First-principles data

Within AM05, NbN in P6_3mc is found to have an electronic DOS in a window of about ±0.2 eV centered on the Fermi energy of 0.294 states/eV per atom and an average Fermi velocity of 3.243 10⁵ m/s.
WSSe in P3m1 (+0.8% biaxial strain in the (0001) plane) was studied in rev-vdW-DF2, where its volume per atom equals 20 Å^3/atom.